compound; system; functional; remark; result
Si(100)-(2×1), with one NH2 and one H on each dimer, and every NH2 on the same side of the row; band of the rock of NH2 bonded to Si (2 modes per cell) at the reacting site after the step N-H* + HfCl4 → N-HfCl3* + HCl, 1.2 nm² cell; GGA-PBEsol; the product may have lower forms; intensity-weighted ⟨ν̃_harm⟩ 804 1/cm
W(CH3C(CH2)(CH3)N)((CH3)3CN)* → W((CH3)3CN)* + CH3C(CH2)(CH3)N* on the W(110) surface; -; harmonic transition-state theory on RPBE//rev-vdW-DF2; "a bond is so stretched that an adsorbate may be little more than its pieces; a ligand is bound by another atom than usual"; log10(k_rev/s⁻¹) at 300 °C, per site at unit coverages 7.3
a-In–Ga–Zn–O with cation ratio In:Ga:Zn = 5:1:3; O atom (neighbours Zn at 1.98 Å (which has 5 O), Zn at 2.06 Å (4 O), In at 2.13 Å (5 O), In at 2.17 Å (6 O)), quenched structure 1, no defects, broadening of 1 eV, energy axis shifted so the ZnO peak matches experiment; r2SCAN with half a core hole; "such values missed their lab check; a learned potential made the glass"; "rising-edge energy at 0.25 Mb in the O K-edge absorption spectrum 531.78 eV; spectral centroid E_c of the oxygen K-edge absorption in the range 528 to 548 eV 538.47 eV; O K-edge XANES peak energy (peak 1 of 3) 533.6 eV; O K-edge XAS peak position (peak 2 of 3) 536.9 eV; energy position of peak 3 of 3 in the O K-edge absorption spectrum 540.7 eV"
V_O in a-In-Ga-O (In:Ga = 1:2); Fermi energy at E_C, chemical potential set by ½O2; HSE06 (relaxed in HSE06); "a learned potential made the glass; not checked against measurements"; standard deviation over samples of the lowest formation energy plus long-range migration barrier, charge +2 0.28 eV
pseudomorphic Co on bare TiN(100); -; GGA-PBEsol; the same calculation in r2SCAN+rVV10 missed its lab check on wetting; "ΔE per atom for adding monolayer 1 from unstrained bulk metal (< 0 for wetting) 1.56 eV; energy per atom to add ML 2, referenced to strain-free bulk metal -0.25 eV; energy per atom to add ML 3, referenced to strain-free bulk metal 0.17 eV; areal energy cost of depositing the first monolayer from the bulk metal (negative if favorable) 2.79 J/m2; E_b(1 ML) = (E_slab + N E_atom − E_ML/slab)/N 4.26 eV"
gaseous SiH3(CH2Ph); name: (benzyl)silane; ωB97M-V without VV10//ωB97X-D3(BJ); -; electric dipole moment 0.56 D
monoclinic ZrO2 (P21/c); in-plane lattice fixed to the polar phase's (011) plane at +3% biaxial strain, most stable orientation of this phase; r²SCAN; not checked against measurements; "mean static dielectric constant at fixed strain 22.7; static permittivity normal to the film (at fixed strain, with its long axis at about 45° to the film's normal, its twofold axis in the film's plane and the normal within its obtuse angle) 23.2; tr(ε_∞)/3 5.07; lowest eigenvalue of the clamped static dielectric tensor 19.1; intermediate principal component of the static permittivity tensor (clamped) 24.2; largest principal low-frequency dielectric constant, clamped (fixed strain) 24.8"
a single Ru adatom on Ni(111); -; transition-state theory on r2SCAN+rVV10 with RPBE's prefactor; "this method missed its lab check on barriers; only a scale, as the barrier is under 3 kT"; "adatom hop rate per path along the easy diffusion direction at 100 °C 1.6e+11 s⁻¹; adatom hop rate per path along the easy diffusion direction at 250 °C 3.3e+11 s⁻¹; adatom hop rate per path along the easy diffusion direction at 400 °C 4.9e+11 s⁻¹"